Computed values

formula; system; functional; remark; coverage-induced shift of the transition-state energy from its clean-surface value, both relative to the gas phase [eV]
reaction Ru(C2H5)Cp(CO)2* + H* → RuCp(CO)2* + C2H6* on Ru(10-15) precovered with 11.8 H per nm²; in-plane cell area 1.69 nm²; rev-vdW-DF2; "this method missed its lab check on clean surfaces' barriers; it binds differently on the clean surface; the clean surface's cell may differ in width"; 0.76
elementary reaction SiH3CH3* → SiH2CH3* + H* on the Si-terminated (111) surface of C54-phase TiSi2 at a preadsorbed F coverage of 15.4 nm⁻²; in-plane cell area 1.36 nm²; optB88-vdW//rev-vdW-DF2; "the same calculation in rev-vdW-DF2 missed its lab check on clean surfaces' barriers; the layer has a lower arrangement that the search missed; the surface itself rearranges; counts from the reactant's rearranged layer; the top may be too high, as its layer is in a higher form than the reactant's; may include a further rebuilding of the surface; it binds differently on the clean surface; the clean surface's value is doubtful"; 2.02
CH3OH(ads) → CH3O(ads) + H(ads) on Ir(111) with 1.9 nm⁻² of preadsorbed hexafluoroacetylacetonate; 1.61 nm² cell, hfac: hexafluoroacetylacetonate; RPBE//rev-vdW-DF2; "the barrier may be too high, as the path starts above the reactants' lowest state; the clean surface's cell may differ in width"; 0.71
Si3H8* → SiH3SiH2SiH2* + H* on the Si-terminated tetragonal MoSi2(112) surface with 4.0 N(CH3)2/nm² preadsorbed; in-plane cell area 1.24 nm²; r2SCAN+rVV10//rev-vdW-DF2; "the same calculation in rev-vdW-DF2 missed its lab check on clean surfaces' barriers; it binds differently on the clean surface"; 0.56
elementary step (CH3)3CNH2* → CH3C(CH2)(CH3)NH2* + H* on (CH3)3CN-covered Mo(110) with 2.9 preadsorbed (CH3)3CN per nm²; in-plane cell area 1.75 nm²; optB88-vdW//rev-vdW-DF2; "the same calculation in rev-vdW-DF2 missed its lab check on clean surfaces' barriers; the clean surface's cell may differ in width"; 1.01
reaction Co(tmeda)Cl2* → CoCl2* + tmeda* on Si-terminated CoSi2(111) precovered with 16.1 Si per nm²; 1.49 nm² cell, tmeda: tetramethylethylenediamine; RPBE//rev-vdW-DF2; "the clean surface was searched harder than the layer; only an estimate, as no saddle converged; a reactant or product has no intact minimum"; 0.06
the reaction Si2H6* → SiH3SiH2* + H* on Si-terminated TaSi2(10-12) precovered with 6.5 I per nm²; 1.53 nm² cell; optB88-vdW//rev-vdW-DF2; "the same calculation in rev-vdW-DF2 missed its lab check on clean surfaces' barriers; the surface itself rearranges; the layer rearranges into a higher form than its reference, and a lower one may exist; the search may have missed a lower arrangement of the layer; it binds differently on the clean surface; the clean surface's value is doubtful"; 1.94
the reaction Al(CH3)2Cl* → Al(CH3)2* + Cl* on Al-terminated RuAl(100) precovered with 13.0 F per nm²; 1.07 nm² cell; RPBE//rev-vdW-DF2; "the layer rearranges into a higher form than its reference, and a lower one may exist; it binds differently on the clean surface"; 0.61
reaction AlH3(N(CH3)3)* → AlH3* + N(CH3)3* on Al/Ni-terminated NiAl(110) precovered with 1.2 iPr-dad per nm²; 1.64 nm² cell, iPr-dad: 1,4-diisopropyl-1,4-diazabutadiene; optB88-vdW//rev-vdW-DF2; "the same calculation in rev-vdW-DF2 missed its lab check on clean surfaces' barriers; the barrier may be too high, as the path starts above the reactants' lowest state; the clean surface's cell may differ in width; the clean surface's value is doubtful"; 0.30
reaction TiI4* → TiI3* + I* on Al-terminated γ-TiAl(110) precovered with 17.5 Al per nm²; in-plane cell area 1.37 nm²; r2SCAN+rVV10//rev-vdW-DF2; "the same calculation in rev-vdW-DF2 missed its lab check on clean surfaces' barriers; the energy of spin polarization is rev-vdW-DF2's; the slab's lower magnetic state isn't used; it binds differently on the clean surface; DFT didn't follow the whole path; the clean surface's value is doubtful"; -1.37
the reaction SiH3N(CH3)2* → SiH2N(CH3)2* + H* on Si-terminated Mo3Si(110) precovered with 8.9 Si per nm²; 1.35 nm² cell; r2SCAN+rVV10//rev-vdW-DF2; "the same calculation in rev-vdW-DF2 missed its lab check on clean surfaces' barriers; it binds differently on the clean surface"; 1.57
the reaction WOF4* → WOF3* + F* on Si-terminated tetragonal WSi2(112) precovered with 12.1 O per nm²; 1.24 nm² cell; optB88-vdW//rev-vdW-DF2; "the same calculation in rev-vdW-DF2 missed its lab check on clean surfaces' barriers; the barrier may be too high, as the path starts above the reactants' lowest state; the surface itself rearranges; the layer rearranges into a higher form than its reference, and a lower one may exist; may include a further rebuilding of the surface; DFT didn't follow the whole path; an earlier saddle may be higher; the clean surface's value is doubtful"; 0.89